Simulation summary

| crystal | symmetry | functional | result |
|---|---|---|---|
| C16H14O6Zn | P21 | r2SCAN+rVV10 | mean Bader basin volume (Zn) 10.4 Å³; mean Bader basin volume (H) 5.3 Å³; mean Bader basin volume (C) 9.4 Å³; mean Bader basin volume (O) 15.9 Å³ |
| KCoTeO6 | P312 | r2SCAN+U | electron effective mass 7.80 electron masses |
| monoclinic Zn3HgCs2F12 | C2/m | r2SCAN | electrons per atom (filled shells, F 2p) 5.7; band centre from the Fermi level (filled shells, F 2p) -2.61 eV |
| hexagonal Ba3Na3SbAs2 | P-62m | r2SCAN+rVV10 shifted to the HSE06 gap | refractive index at 589 nm (across c) 3.56; refractive index at 589 nm (along c) 3.27 |